{"formula": "ZnAsS", "sg": "Pmn21", "xc": "r²SCAN", "D(E) averaged from about 0.2 eV below to about 0.2 eV above E_F [states/eV per atom]": 0.312, "intraband plasma frequency ω_p (isotropic average) [eV]": 4.492, "ρ_0λ averaged over transport directions [10⁻¹⁶ Ω m²]": 17.67}
{"formula": "MoPt3", "sg": "I4/mmm", "xc": "AM05", "average volume per atom [Å³/atom]": 14.8}
{"formula": "AlB4N5", "sg": "I-4", "xc": "GFN1-xTB (tight binding)", "C13 [GPa]": 186.5, "C33 [GPa]": 534.1, "C44 [GPa]": 261.2, "ν_VRH": 0.207, "Vickers hardness (empirical model) [GPa]": 32.84, "longitudinal acoustic velocity (polycrystalline average) [km/s]": 13.19}
{"formula": "RbRhTe2", "sg": "P-3m1", "xc": "GGA-PBEsol", "lowest ω_opt(Γ) (< 0 if imaginary) [cm-1]": 61.78, "directionally averaged lattice thermal conductivity κ_L at room temperature [W/m·K]": 3.623, "lattice contribution to the thermal conductivity normal to the c axis at room temperature [W/m·K]": 4.708, "κ_L,c(300 K) [W/m·K]": 1.454, "orientation-averaged phonon thermal conductivity at room temperature for isotopically pure material [W/m·K]": 3.666}
{"formula": "CaTa2O6", "sg": "P4/mmm", "xc": "PET-OMat-S (machine-learned potential)", "lowest ω_opt(Γ) (< 0 if imaginary) [cm-1]": -35.57}
{"formula": "Zr2CoNi", "sg": "P21/m", "case": "-0.5% equibiaxial strain in (001)", "xc": "EAM (force field)", "remark": "doubtful: it relaxed to a cell whose proportions differ from the given one's by over 8%", "E_strain [meV atom⁻¹]": 0.311, "average in-plane stress (tensile positive) [GPa]": -0.636}
{"formula": "NaCd2AlS4", "sg": "I-42m", "xc": "PET-OMat-S+D3(BJ) (machine-learned potential)", "K_0 [GPa]": 48}
{"formula": "Ba3Zn2As4", "sg": "C2/m", "case": "constrained to the Ba3Zn2P4 lattice", "xc": "PBEsol+D3(BJ)", "D(E) averaged from about 0.2 eV below to about 0.2 eV above E_F [states/eV per atom]": 0.096}
{"formula": "PbMnF6", "sg": "R-3", "case": "constrained to the PbReF6 lattice", "xc": "r²SCAN", "remark": "doubtful: it relaxed to a cell whose proportions differ from the given one's by over 8%", "net magnetization [Bohr magnetons per atom]": 0.38}
{"formula": "Sc3RuAg2", "sg": "P4/mmm", "case": "under uniaxial strain of +1% in the [001] direction", "xc": "PET-OMat-S (machine-learned potential)", "remark": "without LO-TO splitting", "highest Γ-point phonon frequency [cm-1]": 282}
{"formula": "Na3MnH6", "sg": "R-3", "xc": "HSE", "formation energy from the elements [eV atom⁻¹]": -0.12}
{"formula": "LaInSiSn", "sg": "Pmmm", "case": "constrained to the LaInGaSn lattice", "xc": "r2SCAN+SOC", "remark": "doubtful", "average Fermi velocity [10⁵ m/s]": 7.268}
{"formula": "CdB2PbO6", "sg": "R-3", "xc": "revPBE0", "calculated band gap E_g [eV]": 3.66}
{"formula": "Ti2C", "sg": "P42/mnm", "xc": "GGA-PBEsol", "density [g/cc]": 4.634, "mean NN distance [Å]": 2.104, "unit cell dimension a [Å]": 4.984, "lattice parameter c [Å]": 3.109, "mean Ti-site bond distance (CN = 3) [Å]": 2.105}
{"formula": "In2AlGa3Sb6", "sg": "P1", "xc": "GGA-PBEsol", "remark": "without LO-TO splitting", "highest Γ-point phonon frequency [cm-1]": 306}
{"formula": "Hf6C2O", "sg": "P-31m", "xc": "MS-B86bl", "calculated band gap E_g [eV]": 0.00}
{"formula": "CdInAsS", "sg": "R3m", "case": "under uniaxial strain of +1.5% in the [0001] direction", "xc": "r²SCAN", "average volume per atom [Å³/atom]": 27.3}
{"formula": "cotunnite-type PbF2", "observed": "PbF2 (fluorite, Fm-3m): longitudinal speed of sound = 3.407 km/s (single crystal, 298 K, Hill average of single-crystal constants, resonance); PbF2 (β, Fm-3m): shear modulus = 22.7 GPa, Young's modulus = 60.6 GPa, Poisson's ratio = 0.33", "xc": "r²SCAN", "arithmetic mean of the Voigt and Reuss shear moduli [GPa]": 17.34, "polycrystalline Young's modulus (Hill) [GPa]": 47.03, "ΔE vs. fluorite phase [meV atom⁻¹]": 2.120, "ν_VRH": 0.356, "longitudinal acoustic velocity (polycrystalline average) [km/s]": 3.014}
{"formula": "WVC2", "sg": "P-6", "xc": "r2SCAN+SOC", "average volume per atom [Å³/atom]": 10.6}
{"formula": "Sc3MgO", "sg": "Pm-3m", "case": "constrained to the Sc3ZnO lattice", "xc": "DFT-LDA", "D(E) averaged from about 0.2 eV below to about 0.2 eV above E_F [states/eV per atom]": 0.641}
{"formula": "MgAgPdZn", "sg": "F-43m", "xc": "HSE", "calculated band gap E_g [eV]": 0.00}
{"formula": "Ta5Hg", "sg": "P4/mmm", "case": "constrained to the Zr5Hg lattice", "xc": "DFT-LDA", "D(E) averaged from about 0.2 eV below to about 0.2 eV above E_F [states/eV per atom]": 1.187}
{"formula": "Ag2GeSTe2", "sg": "P3m1", "xc": "r2SCAN+SOC", "average volume per atom [Å³/atom]": 22.8}
{"formula": "Zr2SnS2Se4", "sg": "P3m1", "xc": "r2SCAN+D3(BJ)-ATM", "average volume per atom [Å³/atom]": 24.9}